Task: estimate the r2SCAN with HSE06's shift result for amorphous Sb38Ge13Se49 (remark: a learned potential made the glass).
Answer: refractive index at 1550 nm 3.805

Q: What does r2SCAN with HSE06's shift give for amorphous Ge20In20Te60 (remark: a learned potential made the glass)?
A: The refractive index at 1550 nm is 4.115.

Q: What does r2SCAN with HSE06's shift give for amorphous Ge44As21Te35 (remark: a learned potential made the glass)?
A: The refractive index at 1550 nm is 4.755.

Task: estimate the r2SCAN with HSE06's shift result for amorphous Sb32Si13Te55 (remark: a learned potential made the glass).
Answer: refractive index at 1550 nm 4.064

Q: What does r2SCAN with HSE06's shift give for SiTe glass (atomic ratio Si:Te = 33:67) (remark: a learned potential made the glass)?
A: The refractive index at 1550 nm is 2.893.

Task: estimate the r2SCAN with HSE06's shift result for AsSeS glass (atomic ratio As:Se:S = 36:14:50) (remark: a learned potential made the glass).
Answer: refractive index at 1550 nm 2.513

Q: What does r2SCAN with HSE06's shift give for AsTe glass (atomic ratio As:Te = 16:84) (remark: a learned potential made the glass)?
A: The refractive index at 1550 nm is 4.672.

Task: estimate the r2SCAN with HSE06's shift result for GeTeS glass (atomic ratio Ge:Te:S = 24:30:46) (remark: a learned potential made the glass).
Answer: refractive index at 1550 nm 2.639

Q: What does r2SCAN with HSE06's shift give for SnGeSe glass (atomic ratio Sn:Ge:Se = 5:38:57) (remark: a learned potential made the glass)?
A: The refractive index at 1550 nm is 3.039.

Q: What does r2SCAN with HSE06's shift give for GeSiAsSe glass (atomic ratio Ge:Si:As:Se = 11:7:23:59) (remark: a learned potential made the glass)?
A: The refractive index at 1550 nm is 2.586.

Task: estimate the r2SCAN with HSE06's shift result for Ge3S7 glass (remark: a learned potential made the glass).
Answer: refractive index at 1550 nm 2.008

Task: estimate the r2SCAN with HSE06's shift result for amorphous Sb22Ge14Se64 (remark: a learned potential made the glass).
Answer: refractive index at 1550 nm 2.867

Q: What does r2SCAN with HSE06's shift give for GeAsSe glass (atomic ratio Ge:As:Se = 34:21:45) (remark: a learned potential made the glass)?
A: The refractive index at 1550 nm is 3.060.

Q: What does r2SCAN with HSE06's shift give for GeSeS glass (atomic ratio Ge:Se:S = 8:36:56) (remark: a learned potential made the glass)?
A: The refractive index at 1550 nm is 2.235.

Task: estimate the r2SCAN with HSE06's shift result for InSbTe glass (atomic ratio In:Sb:Te = 18:20:62) (remark: a learned potential made the glass).
Answer: refractive index at 1550 nm 4.340

Q: What does r2SCAN with HSE06's shift give for GeSbSe glass (atomic ratio Ge:Sb:Se = 5:48:47) (remark: a learned potential made the glass)?
A: The refractive index at 1550 nm is 3.795.